Within r2SCAN, a Si vacancy near the interface of nitrided SiO2 on 4H-SiC(11-20) (distance 2.2 Å from interface 1 into 4H-SiC) (remark: one site in one model; shallow levels aren't counted; a nearby site is lower; a lower state of another sort isn't counted; the defect moves or rebonds away from this site; includes a wider rearrangement of the stack; a broken-symmetry spin state) is found to have a lowest-formation-energy charge state with the Fermi level at the valence band edge of 4H-SiC of 2 e and a thermodynamically stable charge state with the Fermi level at the 4H-SiC CBM of -3 e.